Calculated properties

ordered Na3OBr0.5Cl0.5 in Fm-3m, No. 225 by LDA (remark: doubtful: it includes the strain energy of another functional's geometry) -> energy relative to the composition-weighted average of Na3OCl and Na3OBr in their Pm-3m forms 1.059 meV/atom